First-principles data

RPBE//rev-vdW-DF2 run on BBB adsorbed on the Ru(0001) surface (remark: the same calculation in rev-vdW-DF2 missed its lab check) finished: formation energy (against BH3(g) and H2(g)) = -3.21 eV